{"formula": "Ge₃Te₄", "sg": "R3̄m, #166", "xc": "r2SCAN+rVV10", "calculated density [g/cm3]": 6.304, "average nearest-neighbour interatomic distance [Å]": 2.818, "length of lattice vector a [Å]": 3.999, "cell length c [Å]": 41.56, "average distance from the Ge site to its 6 nearest neighbors [Å]": 2.909}
{"formula": "InTeS", "sg": "Cmcm, #63", "case": "3 GPa", "xc": "DFT (PBEsol)", "calculated density [g/cm3]": 6.294, "relative change in volume ΔV/V_0 [%]": -5.866}
{"formula": "As₄S₇", "sg": "P1̄, #2", "xc": "r2SCAN+D3(BJ)", "calculated density [g/cm3]": 3.277, "average nearest-neighbour interatomic distance [Å]": 2.217, "length of lattice vector a [Å]": 8.261, "b [Å]": 8.262, "cell length c [Å]": 8.685, "mean distance between the S site and its first-shell neighbors [Å]": 2.339}
{"formula": "NaInSiO₄", "sg": "I4̄, #82", "xc": "DFT (r2SCAN)", "calculated density [g/cm3]": 3.610, "average nearest-neighbour interatomic distance [Å]": 1.792, "length of lattice vector a [Å]": 4.917, "cell length c [Å]": 8.748, "average distance from the Si site to its 4 nearest neighbors [Å]": 1.635}
{"formula": "Ca₂Si₃O₈", "sg": "C2/m, #12", "xc": "DFT (r2SCAN)", "calculated density [g/cm3]": 3.599, "average nearest-neighbour interatomic distance [Å]": 1.835, "length of lattice vector a [Å]": 10.99, "b [Å]": 5.586, "cell length c [Å]": 4.666, "cell angle beta (conventional cell) [deg]": 109.7}
{"formula": "ScCuSTe", "sg": "C2/m", "xc": "hybrid DFT (HSE06)", "calculated density [g/cm3]": 4.998, "average nearest-neighbour interatomic distance [Å]": 2.465, "length of lattice vector a [Å]": 14.45, "b [Å]": 3.874, "cell length c [Å]": 6.879, "cell angle beta (conventional cell) [deg]": 112.3}
{"formula": "Ta₂PtAl₃", "sg": "R3̄m, #166", "xc": "DFT (r2SCAN)", "calculated density [g/cm3]": 11.43, "average nearest-neighbour interatomic distance [Å]": 2.645, "length of lattice vector a [Å]": 5.148, "cell length c [Å]": 12.11, "average distance from the Pt site to its 6 nearest neighbors [Å]": 2.506}
{"formula": "Al₈Ga", "sg": "I4/mmm, #139", "xc": "DFT (r2SCAN)", "calculated density [g/cm3]": 3.302, "average nearest-neighbour interatomic distance [Å]": 2.807, "length of lattice vector a [Å]": 8.517, "cell length c [Å]": 3.959, "average distance from the Ga site to its 12 nearest neighbors [Å]": 2.836}
{"formula": "W₂AlRh", "sg": "Pmm2, #25", "xc": "DFT (r2SCAN)", "calculated density [g/cm3]": 13.78, "average nearest-neighbour interatomic distance [Å]": 2.629, "length of lattice vector a [Å]": 2.749, "b [Å]": 4.453, "cell length c [Å]": 4.897, "average distance from the Al site to its 12 nearest neighbors [Å]": 2.764}
{"formula": "NbHfAl", "sg": "Imma, #74", "xc": "DFT (r2SCAN)", "calculated density [g/cm3]": 8.740, "average nearest-neighbour interatomic distance [Å]": 2.838, "length of lattice vector a [Å]": 5.343, "cell length c [Å]": 7.829, "average distance from the Hf site to its 6 nearest neighbors [Å]": 2.723}
{"formula": "Ca₂CdSe₂F₂", "sg": "P4̄m2, #115", "xc": "DFT (r2SCAN)", "calculated density [g/cm3]": 4.618, "average nearest-neighbour interatomic distance [Å]": 2.478, "length of lattice vector a [Å]": 3.901, "cell length c [Å]": 9.182, "average distance from the Ca site to its 4 nearest neighbors [Å]": 2.342}
{"formula": "MnGa₂In₆", "sg": "P6̄2m, #189", "xc": "DFT (r2SCAN)", "calculated density [g/cm3]": 7.076, "average nearest-neighbour interatomic distance [Å]": 2.864, "length of lattice vector a [Å]": 7.653, "cell length c [Å]": 4.087, "mean distance between the In site and its first-shell neighbors [Å]": 3.254}
{"formula": "RuIr₃", "sg": "Cmmm, #65", "xc": "DFT (r2SCAN)", "calculated density [g/cm3]": 20.07, "average nearest-neighbour interatomic distance [Å]": 2.704, "length of lattice vector a [Å]": 5.414, "b [Å]": 7.661, "cell length c [Å]": 2.704, "closest interatomic contact involving ruthenium [Å]": 2.704}
{"formula": "TlLiCd₃O₄", "sg": "Cm, #8", "xc": "hybrid DFT (HSE06)", "calculated density [g/cm3]": 7.370, "average nearest-neighbour interatomic distance [Å]": 2.148, "length of lattice vector a [Å]": 12.03, "b [Å]": 3.649, "cell length c [Å]": 8.645, "cell angle beta (conventional cell) [deg]": 133.3}
{"formula": "HgSb₂S₂Cl₂", "sg": "C2/m, #12", "xc": "DFT (r2SCAN)", "calculated density [g/cm3]": 4.803, "average nearest-neighbour interatomic distance [Å]": 2.710, "length of lattice vector a [Å]": 14.64, "b [Å]": 3.882, "cell length c [Å]": 7.424, "cell angle beta (conventional cell) [deg]": 108.3}
{"formula": "Ta₂Mo₃", "sg": "I4/mmm, #139", "xc": "DFT (r2SCAN)", "calculated density [g/cm3]": 13.13, "average nearest-neighbour interatomic distance [Å]": 2.745, "length of lattice vector a [Å]": 3.197, "cell length c [Å]": 16.08, "average distance from the Ta site to its 8 nearest neighbors [Å]": 2.791}
{"formula": "RhIrAl₂", "sg": "Fm3̄m, #225", "xc": "DFT (r2SCAN)", "calculated density [g/cm3]": 10.88, "average nearest-neighbour interatomic distance [Å]": 2.587, "length of lattice vector a [Å]": 5.974, "average distance from the Ir site to its 8 nearest neighbors [Å]": 2.587}
{"formula": "In₂AlGaN₃As", "sg": "Cm, #8", "xc": "DFT (r2SCAN)", "calculated density [g/cm3]": 5.835, "average nearest-neighbour interatomic distance [Å]": 2.063, "length of lattice vector a [Å]": 13.33, "b [Å]": 3.406, "cell length c [Å]": 6.191, "cell angle beta (conventional cell) [deg]": 116.2}
{"formula": "Ag₂CdGeS₂Te₂", "sg": "Fmm2, #42", "xc": "DFT (r2SCAN)", "calculated density [g/cm3]": 5.464, "average nearest-neighbour interatomic distance [Å]": 2.463, "length of lattice vector a [Å]": 8.299, "b [Å]": 8.722, "cell length c [Å]": 12.09, "average distance from the Cd site to its 4 nearest neighbors [Å]": 2.738}
{"formula": "rock-salt AlN", "case": "biaxially strained by -2% in the (110) plane", "xc": "DFT (r2SCAN)", "calculated density [g/cm3]": 4.295, "average nearest-neighbour interatomic distance [Å]": 1.977, "shortest Al–neighbor distance in the first coordination shell [Å]": 1.977, "maximum first-shell bond length around aluminum [Å]": 2.003, "relative change in the (110) interplanar spacing [%]": 0.561, "experiment": "unstrained AlN (P63mc): density 3.3 g/cm³ (ceramic, AlN > 97%)"}
{"formula": "ordered Sr₀.₅Ca₀.₅AgAuSi₂", "sg": "C222, #21", "xc": "DFT (r2SCAN)", "calculated density [g/cm3]": 7.266, "average nearest-neighbour interatomic distance [Å]": 2.618, "length of lattice vector a [Å]": 6.153, "b [Å]": 10.32, "cell length c [Å]": 6.118, "average distance from the Au site to its 4 nearest neighbors [Å]": 2.591}
{"formula": "Ga₃AlBi₃N", "sg": "Pmm2, #25", "xc": "DFT (r2SCAN)", "calculated density [g/cm3]": 7.566, "average nearest-neighbour interatomic distance [Å]": 2.397, "length of lattice vector a [Å]": 3.342, "b [Å]": 9.386, "cell length c [Å]": 6.136, "average distance from the Bi site to its 4 nearest neighbors [Å]": 2.885}
{"formula": "Nb₃Pd", "sg": "P4/mmm, #123", "xc": "DFT (r2SCAN)", "calculated density [g/cm3]": 9.318, "average nearest-neighbour interatomic distance [Å]": 2.815, "length of lattice vector a [Å]": 4.539, "cell length c [Å]": 3.331, "closest interatomic contact involving palladium [Å]": 2.815}
{"formula": "ZnAl2SiP4", "sg": "I-42m", "xc": "hybrid DFT (HSE06)", "calculated density [g/cm3]": 2.841, "average nearest-neighbour interatomic distance [Å]": 2.300, "length of lattice vector a [Å]": 5.443, "cell length c [Å]": 10.70, "average distance from the Al site to its 4 nearest neighbors [Å]": 2.363}
{"formula": "BeZnSe2", "sg": "Pmn21", "xc": "DFT (r2SCAN)", "calculated density [g/cm3]": 4.867, "average nearest-neighbour interatomic distance [Å]": 2.281, "length of lattice vector a [Å]": 3.817, "b [Å]": 7.678, "cell length c [Å]": 5.410, "average distance from the Be site to its 4 nearest neighbors [Å]": 2.262}
{"formula": "SrCdSi", "sg": "P6₃/mmc, #194", "xc": "DFT (r2SCAN)", "calculated density [g/cm3]": 4.758, "average nearest-neighbour interatomic distance [Å]": 2.898, "length of lattice vector a [Å]": 4.552, "cell length c [Å]": 8.875, "average distance from the Cd site to its 3 nearest neighbors [Å]": 2.628}
{"formula": "Cu₂YGaS₄", "sg": "I4̄, #82", "xc": "DFT (r2SCAN)", "calculated density [g/cm3]": 4.131, "average nearest-neighbour interatomic distance [Å]": 2.343, "length of lattice vector a [Å]": 5.430, "cell length c [Å]": 11.29, "average distance from the Y site to its 4 nearest neighbors [Å]": 2.604}
{"formula": "Al₂In₂NP₂As", "sg": "Pm, #6", "xc": "DFT (r2SCAN)", "calculated density [g/cm3]": 4.386, "average nearest-neighbour interatomic distance [Å]": 2.211, "length of lattice vector a [Å]": 6.265, "b [Å]": 3.906, "cell length c [Å]": 6.722, "cell angle beta (conventional cell) [deg]": 90.83}
{"formula": "Pd8Au2AlIn", "sg": "P-1", "xc": "DFT (r2SCAN)", "calculated density [g/cm3]": 12.33, "average nearest-neighbour interatomic distance [Å]": 2.734, "length of lattice vector a [Å]": 4.835, "b [Å]": 6.361, "cell length c [Å]": 6.913, "mean bond length at the In site for 12-fold coordination [Å]": 2.815}
{"formula": "PtSeSO₈", "sg": "Cm, #8", "xc": "HSE06+D3", "calculated density [g/cm3]": 4.608, "average nearest-neighbour interatomic distance [Å]": 1.595, "length of lattice vector a [Å]": 9.601, "b [Å]": 7.163, "cell length c [Å]": 4.627, "cell angle beta (conventional cell) [deg]": 100.5}
{"formula": "ordered Hf₀.₅Zr₀.₅RuAs", "sg": "P4̄m2, #115", "xc": "DFT (r2SCAN)", "calculated density [g/cm3]": 9.240, "average nearest-neighbour interatomic distance [Å]": 2.626, "length of lattice vector a [Å]": 4.290, "cell length c [Å]": 6.070, "average distance from the As site to its 4 nearest neighbors [Å]": 2.628}
{"formula": "YTi₂N₃", "sg": "I4/mmm, #139", "xc": "DFT (r2SCAN)", "calculated density [g/cm3]": 5.561, "average nearest-neighbour interatomic distance [Å]": 2.085, "length of lattice vector a [Å]": 3.191, "cell length c [Å]": 13.30, "average distance from the Ti site to its 6 nearest neighbors [Å]": 2.221}